Formula	Space group	Case	Theory	Remark	E_form [eV atom⁻¹]	measured
Au2BiInO4	P-3m1	-	MACE-MPA-0 (machine-learned potential)	-	-0.95	-
tetragonal ZrS2	I41/amd, tetragonal	-	DFT-r2SCAN	-	-1.73	ZrS2 (α, P-3m1): formation enthalpy -577.39 kJ/mol (298 K)
orthorhombic RbKAl2Cl8	Cmmm, orthorhombic	-	r2SCAN+rVV10	-	-1.93	-
NaLaSn2O6	P4/mmm	-	DFT-r2SCAN	-	-2.36	-
trigonal TaVC	P-3m1, trigonal	-	MACE-MPA-0 (machine-learned potential)	-	-0.53	-
Bi6SSe4Te4	-	nanosheet	DFT-r2SCAN	-	-0.35	-
tetragonal Na2Mg5Sn3	I4/mmm, tetragonal	-	DFT (LDA)	-	-0.21	-
monoclinic Pb5Si3C2	Cm, monoclinic	-	DFT-r2SCAN	-	0.47	-
ScYN2	P4/mmm	-	DFT (LDA)	-	-2.39	-
orthorhombic Sn2HfTiO6	Amm2, orthorhombic	-	LAK	-	-2.67	-
hexagonal BiPd	P63/mmc, hexagonal	-	MACE-MPA-0 (machine-learned potential)	-	-0.33	-
monoclinic Sn3Ge5	Pm, monoclinic	-	PET-OMat-S (machine-learned potential)	-	0.05	-
Sn3SSeTe	Imm2	-	DFT-PBE	-	-0.34	-
trigonal InFe2GaO6	P-3m1, trigonal	-	DFT-PBE	-	-1.36	-
TaAl3	P4/mmm	-	DFT-PBE	-	-0.10	TaAl3 (I4/mmm): formation enthalpy -95.3 kJ/mol (298 K, Knudsen effusion mass spectrometry)
orthorhombic BaPbHf2O6	Amm2, orthorhombic	-	DFT-PBEsol	doubtful	-3.09	-
orthorhombic Si2GeSn	Pmm2, orthorhombic	-	PET-MAD-S 1.6 (machine-learned potential)	-	0.10	-
orthorhombic Ti2N2O	Cmc21, orthorhombic	-	rSCAN	-	-2.06	-
PtNiS2	R3m	-	PBE+D3(BJ)	-	-0.30	-
YInO3	R32	-	DFT-r2SCAN	-	-2.80	-
orthorhombic Nb2O5	Pmmn, orthorhombic	-	DFT-PBEsol	doubtful	-2.76	Nb2O5 (phase not stated): formation enthalpy -462.96 kcal/mol (298 K)
monoclinic CaLa2Co2	C2/c, monoclinic	-	DFT-PBE	-	0.00	-
awaruite (FeNi3)	-	-	r2SCAN+rVV10	doubtful: it includes the strain energy of another functional's geometry	-0.13	-
tetragonal TaRhCo2	P4/mmm, tetragonal	-	r2SCAN+rVV10	doubtful: it includes the strain energy of another functional's geometry	-0.24	-